Simulation summary

With rev-vdW-DF2, we obtain for Mo in place of one Al atom 5.3 Å below the Al-terminated Al3Ta(110) surface a height of Mo above the clean surface's top atoms of -5.31 Å, a displacement of Mo from the lattice site of 0.02 Å, a distance from Mo to the nearest Al of 2.73 Å, a distance from Mo to the nearest Ta of 2.82 Å, a Bader charge of Mo of -1.01 e and a largest displacement of a host atom of 0.08 Å.
With r²SCAN with half a core hole, we obtain for an O atom (neighbours Ga at 1.85 Å (which has 4 O), Ga at 1.85 Å (4 O), Ga at 2.25 Å (5 O)) in Ga2O3 (amorphous) (sample 1, generated by quenching, no defect introduced, smeared by 1 eV, energy axis anchored to the peak position measured for ZnO) (remark: not checked against measurements; a learned potential made the glass) a peak cross-section of the O K-edge absorption (1st of 3 peaks) of 0.98 Mb, a peak cross-section of the O K-edge absorption (2nd of 3 peaks) of 1.16 Mb and a peak cross-section of the O K-edge absorption (3rd of 3 peaks) of 0.42 Mb.
Calculations on substitutional Cl on the O site in amorphous In-Zn-O (In:Zn = 1:1) (O site originally coordinated by four In atoms at 2.10, 2.14, 2.17 and 2.18 Å) with DD-PBE0 (remark: a learned potential made the glass; not checked against measurements; one site in one model) yield a reaction energy of filling the O vacancy (negative if favourable) (from ½Cl2, charge 0 when empty and +1 when filled, Fermi level at the conduction band minimum) of -1.31 eV and a reaction energy of filling the O vacancy (negative if favourable) (from ½Cl2, charge +2 when empty and +1 when filled, Fermi level at the conduction band minimum) of -1.23 eV.
With r²SCAN, we obtain for Ge_i in cubic Y2O3 (#206) (in the lowest-energy configuration along its migration path) (remark: a rival form or path lies close; not checked against measurements) a relaxation volume (charge 0) of 18.1 Å³.
Calculations on Si substituting for Sc at the coincidence interface of Al3Sc(111) with two sheets of graphene (1 solute atom/0.87 nm², supercell matching 3:16 surface cells, rotation θ = 30°, ε(graphene) = 1.8%, 1.8%) with r²SCAN+rVV10 (remark: the same calculation in r2SCAN missed its lab check; an idealized interface, with no sites tried inside the graphene) yield a Rice-Wang change in the work of separation per solute atom (negative if embrittling) (solute on the Al3Sc fracture surface) of -0.30 eV and a change in the work of separation per area (solute on the Al3Sc fracture surface) of -0.06 J/m².
Calculations on the intrinsic stacking fault on (111) in Si (Fd-3m) (under 3% tensile strain along the plane's normal, counting the work against that constant stress, repeated every 45 Å) with r²SCAN (remark: not checked against measurements; a shift away from the gap comes only from the repetition) yield a theoretical band gap narrowing of 0.018 eV, a valence band edge relative to the perfect crystal's of 0.055 eV and a conduction band edge relative to the perfect crystal's of 0.038 eV.
With LAK on r²SCAN geometries, we obtain for a Zn atom (neighbours O at 1.92, 1.93, 1.98 and 2.16 Å; nearest metal Ga at 2.86 Å; 5.1 Å from the defect) at an O vacancy (charge +1; the missing O was bonded to 1 Ga and 3 Zn; nearest metals Ga at 1.6 Å, Zn at 2.3 Å, Zn at 2.4 Å, Zn at 2.5 Å and Ga at 3.5 Å) in amorphous Ga-Zn mixed oxide with a molar Ga-to-Zn ratio of 1:2 (remark: a learned potential made the glass; this form is never the stable one in HSE06) a net s spin on the atom (in its PAW sphere) of 0.002 electrons, a net p spin on the atom (in its PAW sphere) of 0.003 electrons and a net d spin on the atom (in its PAW sphere) of 0.003 electrons.
With r²SCAN+rVV10, we obtain for rs-AlN with 12.5 cation% Mg and 12.5 cation% Hf (0 GPa, Al36Mg6Hf6N48 quasirandom supercell, single configuration) (remark: not checked against measurements) a lattice constant a of 4.157 Å.
With ωB97M-V/C-PCM//B3LYP-D4, we obtain for the wet-etch step in which HF and H3O⁺ in water jointly break the Si-N bond of the SiCN cluster model Si(CH3)(OH)2-NHSiH3 (microsolvated by 3 additional H2O, c(preassociated etchant) = 1 mol/L, associative path) (remark: this method missed its lab check) a Gibbs energy of the reactant complex relative to the separated reactants (25 °C) of 4.9 kJ/mol, a Gibbs energy of the first transition state relative to the separated reactants (Si-F forms and 2 H transfers, 25 °C) of 15.7 kJ/mol, a Gibbs energy of the first intermediate relative to the separated reactants (adduct, 25 °C) of -9.3 kJ/mol, a Gibbs energy of the second intermediate relative to the separated reactants (adduct, 25 °C) of -12.8 kJ/mol and a Gibbs energy of the product complex relative to the separated reactants (25 °C) of -83.1 kJ/mol.
Calculations on the SiHF2/Ir(211) adsorption system with optB88-vdW//rev-vdW-DF2 (remark: the same calculation in rev-vdW-DF2 missed its lab check) yield a formation energy (against HF(g), SiH4(g) and H2(g)) of -4.00 eV.
With HSE06 on r²SCAN+rVV10 geometries, we obtain for a free-standing (110) film of 8 cation layers cut from zinc blende (F-43m) ZnO (indices in the a, b, c = 4.5, 4.5, 4.5 Å setting, adsorbate-free) (remark: not checked against measurements; the k-mesh can miss a band edge) an ionisation energy (mean of both faces) of 6.92 eV, an electron affinity (mean of both faces) of 4.28 eV and a theoretical band gap (counting any surface states) of 2.64 eV.
With DLPNO-CCSD(T)/CBS//B3LYP-D4 plus ωB97M-V/SMD solvation, we obtain for the aqueous reaction HCl + Ge(OH)(GeH3)3 → H2O + GeCl(GeH3)3 (undissociated molecules at 1 mol/L in pure water, no explicit solvent) (remark: checked against only a few measurements) a Gibbs energy of reaction at 25 °C of -62.7 kJ/mol.
Calculations on a surface Ga atom (bonded to 3 As, and to Cl of the adsorbate; 0.2 Å below the adsorbate-free surface's top heavy atom) beside reacted SiH2Cl2 (split into ClH2Si (on As) and Cl (on Ga)) on clean GaAs(110) surface (surface coverage 0.74 nm⁻²) with HSE06 ΔSCF on r²SCAN+rVV10 geometries (remark: its lab check passed, but had no case like this; its calibration, in a metal, may not carry over; other products may be lower) yield a core-level Ga 2p3/2 binding energy (from the vacuum level of the adsorbate-free surface, calibrated to one measured line) of 1122.01 eV.
With HSE, we obtain for the (Hf_In–V_Zn) defect complex in monoclinic InGaZnO4 (#10) (Ga and Zn ordered in rows, charge 0, spin 1/2, on the In site with 6 O at a mean 2.19 Å, about C1 symmetry, nucleus: Ga with 4 O at 1.84 to 1.88 Å, 2.42 Å from the atom with the most spin) (remark: this charge is never the stable one; the sign means little, as η is near 1) a quadrupole coupling eQVzz/h of ⁶⁹Ga of 14.4 MHz and a field-gradient asymmetry η of 0.98.
Calculations on the aqueous oxidation of the Ge-H bond of GeH(GeH3)2-H (a cluster model of germanium) by H2O2 with H3O⁺ (+3 explicit H2O, [preassociated etchant] = 1 M, one-step oxidation) with r²SCAN-D4/SMD//B3LYP-D4 (remark: this method missed its lab check; the change with temperature is unreliable; ωB97M-V's barriers for Ge and SiGe are far above those from measured etch rates) yield a log10 of the Eyring rate per bond in s⁻¹ (80 °C, 1 mol/L of preassociated etchant) of 1.0.
Calculations on a free-standing (001) film of 6 cation layers cut from anatase (I41/amd) TiO2 (2×2 cell, with 1 H2O taken up on each face per 57 Å² cell) with one-shot HSE06 on r²SCAN+rVV10 orbitals and geometries (remark: not checked against measurements; sensitive to the arrangement of H; one-shot gaps come out too wide in this compound; the k-mesh can miss a band edge) yield an electron affinity (from the bulk band edge, mean of both faces) of 3.73 eV.
Calculations on an isolated pair of neutral S and Tl atoms (lowest electronic state found, positive if the Tl end is positive) with scalar-relativistic r²SCAN yield a dipole moment (2.2 Å apart) of 3.56 D.
With r²SCAN+rVV10, we obtain for zincblende AlN with 4.17% Sc cation substitution (0 GPa, Al46Sc2N48 quasirandom supercell, single configuration) a volume per cation site of 21.10 Å³.
Calculations on an extra Ga atom in amorphous SiOₓ with x = 1.5 (charge 0, mean over cells' lowest sites) with PBEsol on r²SCAN geometries (remark: not checked against measurements; the glass is a bond-switching model; the glass settled further in some cells) yield a solution energy (against bulk Ga) of 1.97 eV and a solution energy (against a free Ga atom) of -1.10 eV.
Calculations on Ni(CH3NC(CH3)NCH2) adsorbed on Ni(111) with optB88-vdW//rev-vdW-DF2 (remark: the same calculation in rev-vdW-DF2 missed its lab check) yield a formation energy (against Ni(s), CH4(g), NH3(g) and H2(g)) of 4.41 eV.
With RPBE at r²SCAN's lattice, we obtain for H_i in zinc-blende BN (charge +1, Cs symmetry, local vibrational mode: the highest of 2, mainly a stretch of N-H) (remark: rough, as the stretch pulls hard on its neighbours) a harmonic wavenumber of 3381 cm-1.
With non-spin-polarized r²SCAN+rVV10//rev-vdW-DF2 in VASP, we obtain for CCHCCHCO* → CHCCHC* + CO* on Ru(0001) (remark: the same calculation in rev-vdW-DF2 missed its lab check; these minima needn't be the lowest) a forward barrier from the local minimum just before the transition state of 0.658 eV and a reverse barrier from the local minimum just after the transition state of 1.372 eV.
With r²SCAN + SOC, we obtain for CrB-type SrSi (r2SCAN cell and atomic positions, with b > a > c) a mean Fermi velocity of 4.75 ×10⁵ m/s.
Calculations on the CCO/Mo(321) adsorption system with RPBE//rev-vdW-DF2 (remark: the same calculation in rev-vdW-DF2 missed its lab check) yield a formation energy (against CH4(g), H2O(g) and H2(g)) of 2.46 eV.
Calculations on gaseous Sc(OH) (name: hydroxoscandium) with B2GP-PLYP-D3(BJ)//ωB97X-D3(BJ) (remark: not checked against measurements; not a one-electron transition, so may not be a spectrum's first strong band) yield a vertical ionization energy of 6.28 eV.
With r²SCAN+rVV10//rev-vdW-DF2, we obtain for the reaction AlH2(Me-amd)* → AlH(Me-amd)* + H* on Al/Rh-terminated RhAl(110) (Me-amd: N,N'-dimethylacetamidinate) (remark: this method puts whole depositions too far uphill) a reaction energy (each species adsorbed separately) of -0.03 eV.
Calculations on the aqueous cleavage of the Ge-Si bond of GeH3-SiH3 (a cluster model of SiGe) by F⁻ (3 further explicit waters, etchant at 1 mol/L, direct path with no adduct) with ωB97M-V/SMD//B3LYP-D4 (remark: this method missed its lab check; ωB97M-V's barriers for Ge and SiGe are far above those from measured etch rates) yield a Gibbs energy barrier at 25 °C (largest rise from the reactants or any minimum reached first) of 162.4 kJ/mol, a log10 of the Eyring rate per bond in s⁻¹ (25 °C, 1 mol/L of etchant) of -15.7 and a log10 of the second-order Eyring rate constant per bond in L mol⁻¹ s⁻¹ (25 °C, dilute limit) of -15.7.
With PBE0-D3(BJ)//ωB97X-D3(BJ), we obtain for the gas-phase dissociation RuF2(CO)4 → RuF(CO)4 + F (remark: not checked against measurements) a bond dissociation energy at 0 K of 3.75 eV.
With r²SCAN, we obtain for C_Si in alpha-quartz SiO2 (q = 0) a Bader charge of O (mean over 4 atoms 1.4 Å from the defect's centre) of -1.40 e, a Bader charge of Si (one atom 2.8 Å from the defect's centre) of 3.23 e, a Bader charge of Si (mean over 3 atoms 2.9 Å from the defect's centre) of 3.23 e, a Bader charge of O (mean over 3 atoms 3.4 Å from the defect's centre) of -1.62 e, a Bader charge of O (one atom 3.5 Å from the defect's centre) of -1.61 e and a Bader charge of O (mean over 3 atoms 3.7 Å from the defect's centre) of -1.62 e.
With rev-vdW-DF2//r²SCAN+rVV10, we obtain for the reaction AlMe3 → AlMe2* + Me* (AlMe3 = trimethylaluminium) on amorphous HfO2 with 6.7 OH per nm² (1.19 nm² cell) (remark: not checked against measurements; one patch of a glass that a learned potential made) a reaction energy (from the separated reactants to the adsorbed products) of -1.40 eV.
Calculations on Nb single atom on pristine 1H-phase TaS2 monolayer, free-standing with r²SCAN+rVV10 on rev-vdW-DF2 geometries (remark: this method missed its lab check; noisy, as this method makes the sheet falsely magnetic) yield a binding energy (at its deepest site, against the free atom, positive if bound) of 5.94 eV and an energy relative to the free atom (at the transition state for passing through) of -2.71 eV.
Calculations on an O vacancy in amorphous In-Ga-Zn oxide (In:Ga:Zn = 4:1:1) (mean over 3 sites with 2 In + 1 Ga around the O site) with HSE (remark: a learned potential made the glass; not checked against measurements; the RPA puts such levels lower in energy; leaves out sites that trap nothing; some of its traps are shallow in r2SCAN, and may ionise in a larger cell) yield a transition level below conduction band (+2/0) of -0.22 eV, a transition level below conduction band (+2/0, after any downhill hop at each charge) of -0.34 eV and a transition level below conduction band (+2/0, with both charges kept at one site) of -0.22 eV.